Computed values

- Zn_Pd in a-Pd80Si20, mean value over the sites sampled: PBEsol on r2SCAN geometries (remark: not checked against measurements; a learned potential made the glass; some hops end in hardly any well; only 2 sites gave a value; sites were chosen for an easy hop of the host's atom) jump barrier into an adjacent palladium vacancy 0.19 eV